Simulation summary

IrV<sub>5</sub>(010) (Cmmm, no. 65), 12.5 Å film by hybrid DFT (HSE06) => calculated band gap 0.00 eV
AlCu<sub>2</sub>Ca, slab model of the (11-20) surface, about 10 Å thick, with Ga for the outermost Al by hybrid DFT (HSE06) => calculated band gap 0.00 eV